Computed values

When CaAg4ZnGa2 in R-3m is calculated with r²SCAN, the mean Bader basin volume (Ca) is 14.4 Å³, the mean Bader basin volume (Ag) is 21.4 Å³, the mean Bader basin volume (Zn) is 13.2 Å³ and the mean Bader basin volume (Ga) is 19.4 Å³. When C3 Fe17 Ho2 in R-3m is calculated with r²SCAN, the mean Bader basin volume (Ho) is 14.9 Å³, the mean Bader basin volume (Fe) is 12.4 Å³ and the mean Bader basin volume (C) is 10.6 Å³. When Li6 S7 Sb2 in C2/m is calculated with r²SCAN, the mean Bader basin volume (Li) is 3.9 Å³, the mean Bader basin volume (Sb) is 16.7 Å³ and the mean Bader basin volume (S) is 32.2 Å³. When Nb1 Ni6 Ti1 in P-6m2 is calculated with r²SCAN, the mean Bader basin volume (Ti) is 9.0 Å³, the mean Bader basin volume (Nb) is 12.2 Å³ and the mean Bader basin volume (Ni) is 12.1 Å³. We ran r²SCAN on Zr2PtSi in Amm2 and found that its mean Bader basin volume (Zr) is 14.6 Å³, its mean Bader basin volume (Pt) is 25.6 Å³ and its mean Bader basin volume (Si) is 20.6 Å³. We ran r²SCAN on TiPS in Immm and found that its mean Bader basin volume (Ti) is 8.9 Å³, its mean Bader basin volume (P) is 18.3 Å³ and its mean Bader basin volume (S) is 19.1 Å³. When Bi1 In9 Sn2 in P4/mmm is calculated with r²SCAN, the mean Bader basin volume (In) is 26.3 Å³, the mean Bader basin volume (Sn) is 29.1 Å³ and the mean Bader basin volume (Bi) is 32.3 Å³. We ran r²SCAN on ScHfZrRh in P4mm and found that its mean Bader basin volume (Sc) is 12.6 Å³, its mean Bader basin volume (Hf) is 17.8 Å³, its mean Bader basin volume (Zr) is 24.6 Å³ and its mean Bader basin volume (Rh) is 25.0 Å³. When B7 Br1 Cr3 O13 in F-43c is calculated with r2SCAN+U, the mean Bader basin volume (Cr) is 11.4 Å³, the mean Bader basin volume (B) is 1.2 Å³, the mean Bader basin volume (O) is 11.5 Å³ and the mean Bader basin volume (Br) is 31.4 Å³. We ran r2SCAN+rVV10 on Ba2 Se5 Te1 Zn1 in Cmc21 and found that its mean Bader basin volume (Ba) is 26.8 Å³, its mean Bader basin volume (Zn) is 15.2 Å³, its mean Bader basin volume (Te) is 22.8 Å³ and its mean Bader basin volume (Se) is 33.4 Å³. We ran r²SCAN on Al2 Au1 Hf2 in C2/m and found that its mean Bader basin volume (Hf) is 16.7 Å³, its mean Bader basin volume (Au) is 29.6 Å³ and its mean Bader basin volume (Al) is 15.0 Å³. When Eu1 N2 O2 Si2 in P1 is calculated with r²SCAN, the mean Bader basin volume (Eu) is 19.3 Å³, the mean Bader basin volume (Si) is 3.0 Å³, the mean Bader basin volume (O) is 16.2 Å³ and the mean Bader basin volume (N) is 16.2 Å³. We ran r²SCAN on Ba2InHfO6 in Fm-3m and found that its mean Bader basin volume (Ba) is 22.8 Å³, its mean Bader basin volume (In) is 11.0 Å³, its mean Bader basin volume (Hf) is 9.7 Å³ and its mean Bader basin volume (O) is 13.9 Å³. We ran r2SCAN+U on Cr1 O4 Zn2 in Imma and found that its mean Bader basin volume (Zn) is 9.5 Å³, its mean Bader basin volume (Cr) is 6.9 Å³ and its mean Bader basin volume (O) is 11.7 Å³. When Cl6 Hg1 In1 K1 in P-31c is calculated with r2SCAN+rVV10, the mean Bader basin volume (K) is 21.6 Å³, the mean Bader basin volume (Hg) is 19.8 Å³, the mean Bader basin volume (In) is 13.6 Å³ and the mean Bader basin volume (Cl) is 33.1 Å³. We ran r2SCAN+U on ScTi2O5 in Cc and found that its mean Bader basin volume (Sc) is 8.4 Å³, its mean Bader basin volume (Ti) is 7.7 Å³ and its mean Bader basin volume (O) is 13.3 Å³.